First-principles data

[a collision-limit estimate on ωB97M-V//PBE0-D3(BJ)] gas-phase reaction MoF3Cl2 → MoF3Cl + Cl (remark: not checked against measurements): upper limit of log10 k∞ (k∞ in s⁻¹) at 200 °C = -8.3, upper limit of log10 k∞ (k∞ in s⁻¹) at 300 °C = -3.9, upper limit of log10 k∞ (k∞ in s⁻¹) at 400 °C = -0.8
[ωB97X-D3(BJ)] gaseous RhCp(PH3), name: (cyclopentadienyl)(phosphine)rhodium (remark: a ground state's spin is unsure): Hirshfeld atomic charge of Rh = 0.12 e, charge on the Cp moiety from Hirshfeld population analysis = -0.20 e, sum of Hirshfeld atomic charges over the phosphine ligand = 0.07 e, Hirshfeld atomic spin population of rhodium = 1.51, Hirshfeld spin population of the cyclopentadienyl (Cp) group = 0.38, Hirshfeld spin on the phosphine ligand = 0.11
[ωB97X-D3(BJ)] gas-phase reaction Si(CH3)3(NHSi(CH3)3) + Si(OH)(CH3)(OSiH3)2 → Si(CH3)(OSiH3)2(OSi(CH3)3) + Si(CH3)3(NH2), second reactant: a molecular model of a silanol beside a methyl; surface modeled: a low-k organosilicate: entropy of reaction at 298 K and 1 bar = -11.5 J/(mol K), ZPE correction to ΔH_rxn = 2.4 kJ mol⁻¹
[r2SCAN + Landauer transport] (21-34) twin interface in WC-type MoP (remark: this method missed its lab check on pure metals' clean boundaries): resistance–area product (RA) = 1.84 fΩ m², average electron reflection coefficient = 56.7 %, Landauer conductance divided by cross-sectional area = 0.3087 ×10¹⁵ S/m²